Calculated properties

Compound, Space group, System, Theory, Remark, Result
gaseous GeF4(OMe2), -, name: (dimethyl ether)tetrafluorogermanium, G0W0@ωB97X-D3(BJ)//ωB97X-D3(BJ), -, "electron binding energy of occupied level 7, numbered downward from the highest with degenerate levels taken together 15.6 eV; electron binding energy of occupied level 8, numbered downward from the highest with degenerate levels taken together 15.9 eV; electron binding energy of occupied level 9, numbered downward from the highest with degenerate levels taken together 16.3 eV; electron binding energy of occupied level 10, numbered downward from the highest with degenerate levels taken together 17.3 eV; electron binding energy of occupied level 11, numbered downward from the highest with degenerate levels taken together 17.8 eV; electron binding energy of occupied level 12, numbered downward from the highest with degenerate levels taken together 17.8 eV"
clean (100) surface of Si0.5Ge0.5 with a p(2×2) arrangement of buckled dimers, -, "one impact of a neutral 50 eV Ar atom, incident along the normal, on a line that passes 0.68 Å from Ge 4.4 Å below the top and 1.25 Å from Si 5.8 Å below the top, slab at 0 K, at the moment of the greatest force on the projectile", PBEsol on r²SCAN geometries, "not checked against measurements; one trajectory, not a mean", potential energy relative to the slab at rest and the projectile at infinity 31.08 eV
alpha-cristobalite SiO2 (101) surface carrying 4.9 × 10¹⁴ single silanols/cm², -, "band of the Si-O stretch of O bonded to Ru and Si (one mode per cell) at the reacting site after the step O-H* + RuCp2 → O-Ru(C5H5)* + CpH, 1.6 nm² cell", r²SCAN+rVV10, the product may have lower forms, average length of the bonds undergoing the stretching vibration 1.592 Å; Cartesian interatomic force constant along the bond 31.0 eV/Å²; contrib. of named motion to band 79 %
HfB2, P6/mmm, N migration by the interstitial mechanism, r²SCAN, not checked against measurements; a lower path may have been missed, migration energy E_m within the (001) plane excluding ZPE 1.23 eV; E_m in the (001) plane (incl. ZPE) 1.22 eV
aqueous Mo-O scission with HF2⁻ as the etching species (MoO2(OH)-OMoO2OH cluster for MoO3), -, "1 further explicit water, etchant at 1 mol/L, a path on which the metal first binds the new group", LC-ωPBE-D3(BJ)/SMD//B3LYP-D4, "this method missed its lab check; the change with temperature is unreliable; the metal has fewer neighbors than in many solids, so may react far more easily than its film; the metal may hold too few waters; with so few waters the barrier may be far off; ωB97M-V's barriers on metals are below measured ones; forms with a further bridge, which can be much lower, were left out", log10 of the pseudo-first-order Eyring rate constant per bond in s⁻¹ at 80 °C and 1 mol/L etchant 8.2
OH coadsorbed with acac on Mo(110) (acac preadsorbed at 2.3 nm⁻²), -, "1.75 nm² cell, acac: acetylacetonate", rev-vdW-DF2, the layer rearranges into a lower form than its reference, "shortest interfacial O–Mo bond, adsorbate O to surface Mo 2.13 Å; oxygen–hydrogen bond length in the adsorbate 0.97 Å"
"elementary step NiCl2(ads) + H(ads) → NiCl(ads) + HCl(ads) on NiSi(010) (Ni/Si termination, axes b < a < c)", -, -, rev-vdW-DF2, this method puts whole depositions too far uphill, "energy change of the surface reaction, each species adsorbed on its own 1.03 eV"
theta-Al2O3, C2/m, "Hf on Al's site next to Si on Al's site, in its lowest form at each charge", DD-r²SCAN, not checked against measurements, "relaxation volume ΔV_rel of the 0 charge state 12.9 Å³; dE_f/dε for biaxial strain in the (001) plane, tension positive, q = 0 -114 meV/%; dE_f/dε (uniaxial stress ∥ [100], tensile ε > 0, q = 0) 47 meV/%"
the gas-phase dissociative ionization e⁻ + WCl5(OtBu) → WCl5⁺ + OtBu + 2 e⁻, -, -, r²SCAN-D4//ωB97X-D3(BJ), not checked against measurements, thermodynamic threshold (T = 0 K) 11.47 eV
m-zirconium(IV) oxide, -, "(H_i–Y_Zr) defect complex, in its lowest form at each charge", r²SCAN, the pair may not be bound; not checked against measurements, (0/-2) thermodynamic transition level above the valence band edge 3.45 eV; pressure coefficient of the (0/-2) charge transition level with respect to the valence band edge 29 meV/GPa; linear pressure coefficient of E_CBM − ε(0/-2) -28 meV/GPa
H migration along the coincidence-lattice interface of Cu(111) with Si-terminated 3C-SiC(111), -, "matched at 13:9 surface cells, rotated by 13.9°, SiC strained by -1.4% and -1.4%", RPBE, the same calculation in r2SCAN missed its lab check; an idealized interface, "[-101] diffusion activation energy, migration plus any defect formation 0.34 eV; [1-21] diffusion activation energy, migration plus any defect formation 0.34 eV; activation energy difference relative to bulk diffusion, along the easiest direction 0.02 eV; Q_gb,min − Q_bulk + E_seg -0.13 eV"
ZB indium monophosphide, -, "(V_P–Be_In) defect complex, in its lowest form at each charge", r²SCAN, -, "relaxation volume ΔV_rel of the 0 charge state -29.6 Å³; (dE_f/dε_∥)_min over orientations, (001) biaxial strain, tension positive, q = 0 96 meV/%; max. slope of formation energy vs. (001) biaxial tensile strain across orientational variants of the defect, charge 0 152 meV/%; strain sensitivity of the defect formation energy under [110] uniaxial tensile stress, signed minimum over orientations (q = 0) 19 meV/%; dE_f/dε for uniaxial stress ∥ [110] (ε > 0 in tension, q = 0, max. over orientations) 131 meV/%"
bare Al(111) slab, -, "Cl atom (bonded to Al of the surface) of the adsorbed product of the step TaCl5 → TaCl4* + Cl*, coverage 0.91 per nm²", RPBE ΔSCF on r²SCAN+rVV10 geometries, "its lab check passed, but had no case like this; the product may have lower forms", "Cl 2p3/2 BE (vs. E_F, one-point calibration to experiment) 198.08 eV"
diffusion of the pair of substitutional Mg and a vacancy on Cu sites along the Σ5 (310)[001] symmetric tilt grain boundary in θ-CuAl2, -, -, GGA-PBEsol, "not checked against measurements; the defect's lowest form includes an antisite, and might come apart", segregation energy relative to the same defect in bulk CuAl2 (negative = favourable) -0.49 eV
hexagonal La2O3 with a bare (0001) surface, -, "surface O atom (bonded to 4 La; 0.9 Å below the adsorbate-free surface's top heavy atom) beside reacted HBr (split into Br (on La) and H (on O)), coverage 0.83 per nm²", r²SCAN ΔSCF on r²SCAN+rVV10 geometries, "its lab check passed, but had no case like this; the substrate's O line converged slowly; other products may be lower; a little less sure, as it converged slowly", ΔE_B(O 1s) relative to the substrate line -0.17 eV; O 1s final-state shift vs. the substrate line 0.11 eV
monoclinic HfO2, P21/c, "Si on Hf's site next to interstitial Cu, charge +2, C1 symmetry, local vibrational mode: the only one, mainly a stretch of O-Si", r²SCAN, may lie within the host's longitudinal optical band, fraction of the mode's kinetic energy on one O atom 1.66 Å from the defect Si atom 0.62; fraction of the mode's kinetic energy localized on the defect's Si atom 0.28; fraction of the mode's kinetic energy on one O atom 1.75 Å from the defect Si atom 0.02
amorphous In-Zn-O with In:Zn = 1:3, -, "O atom (bonded to 4 Zn at 1.91 to 2.03 Å), defect-free, quenched sample 5", LAK on r²SCAN geometries, such values missed their lab check; a learned potential made the glass, C_Q(¹⁷O) 1.00 MHz
polar orthorhombic (Pca21) HfO2 with La on 6.25% of the cation sites and compensating vacancies on 1.56% of the O sites, -, "clamped to the polar phase's (001) plane at -3% biaxial strain, in its own lowest orientation, one quasi-random Hf30La2O63 cell", r²SCAN+rVV10, -, average AIM (Bader) charge of La 2.13 e; average AIM (Bader) charge of Hf 2.72 e; average AIM (Bader) charge of O -1.36 e
amorphous In-Zn-O with In:Zn = 5:1, -, "O atom (of a hydroxyl; neighbours Zn at 2.17 Å (which has 5 O), In at 2.19 Å (5 O), In at 2.34 Å (6 O); H at 0.969 Å; 0.97 Å from the defect) at interstitial H (charge +1; as a hydroxyl; nearest metals Zn at 2.5 Å, In at 2.6 Å, In at 2.6 Å, In at 3.0 Å and Zn at 3.2 Å)", r²SCAN, "not checked against measurements; a learned potential made the glass; without the cell's charged background, about 0.2 eV higher per unit of positive charge; with the core hole its sign may differ", "initial-state contribution to the O 1s binding energy shift from the average over O atoms in the defect-free film 1.32 eV; ΔE_B(O 1s, initial state) with respect to the same site in the defect-free cell 1.84 eV"
TaN, P-62m, "interstitial B, B takes a site of N and pushes that atom out, under 1 bar each of B2H6 and H2, if no compound forms", RPBE on rescaled r²SCAN geometries, not checked against measurements, log₁₀ solubility of B (B/host atomic ratio) at 100 °C -36.1; log₁₀ solubility of B (B/host atomic ratio) at 400 °C -17.6; log₁₀ solubility of B (B/host atomic ratio) at 800 °C -8.9
surface reaction Al(CH3)2Cl_ads → Al(CH3)Cl_ads + CH3_ads over Rh(100), -, -, harmonic transition-state theory on RPBE//rev-vdW-DF2, it probably has a faster way to split; the saddle is mainly another motion than the bond's breaking, "log₁₀ of the forward rate constant k_f (s⁻¹) at 200 °C 12.9; log₁₀ of the forward rate constant k_f (s⁻¹) at 300 °C 12.8; log₁₀ of the forward rate constant k_f (s⁻¹) at 400 °C 12.8; lg(k_rev/s⁻¹) at 300 °C, site-normalised, unit coverages 8.6; reactive sticking coefficient at 300 °C (log10) 0.0"
ruthenium monoaluminide, Pm-3m, "B atoms randomly occupying interstitial sites, 6.1 per 100 lattice sites", GGA-PBEsol, -, density of states at the Fermi level 0.61 states/(eV atom)
amorphous In-Ga-O with In:Ga = 1:5, -, "O atom (neighbours Ga at 1.85 Å (which has 5 O), Ga at 1.87 Å (4 O), In at 2.16 Å (5 O)), defect-free, quenched sample 6, 1 eV broadening, energy scale calibrated to ZnO's measured peak", LAK with a full core hole on r²SCAN geometries, such values missed their lab check; a learned potential made the glass, oxygen K-edge XAS onset (0.25 Mb cross-section threshold) 532.90 eV; spectral centroid E_c of the oxygen K-edge absorption in the range 528 to 548 eV 538.65 eV; photon energy of the 1st of 4 absorption maxima at the oxygen K edge 534.5 eV; hν at the 2nd of 4 O K-edge absorption maxima 537.0 eV; O K-edge absorption peak energy (3rd of 4 peaks) 541.0 eV; photon energy of the 4th of 4 absorption maxima at the oxygen K edge 545.3 eV
bare iridium (111) substrate, -, "band of the antisymmetric C-H stretch of CH2 bonded to C and Ir (one mode per cell) at the reacting site after the step Ru(EtCp)2 → C14H17Ru* + H* (Ru(EtCp)2 dissociates at a C-H bond of an ethyl's CH3), 1.0 nm² cell", GGA-PBEsol, not checked against measurements; the product may have lower forms, I_IR per cell (E ⊥ surface) 0.5 km/mol